At the r²SCAN+rVV10 level, a 4-atom Mo cluster on bare IrO2(110) (lowest flat-lying form) (remark: may include a change of the surface itself; the thin slab distorts) shows a closest Mo···Mo contact within the cluster of 2.21 angstrom, a shortest adsorbate–O(surface) distance of 2.00 angstrom, a total Bader charge of the cluster of 3.25 e, a net spin magnetisation of the cluster by Hirshfeld partitioning of 0.6 Bohr magnetons and a cluster adhesion energy referenced to the unrelaxed gas-phase cluster in its supported shape (positive means bound) of 14.83 eV.
According to r²SCAN+rVV10, an isolated Ag adatom on clean anatase TiO2(101) (remark: this method missed its lab check on barriers; a lower route may have been missed) has an activation energy for adatom hopping along the easiest direction of 0.784 eV.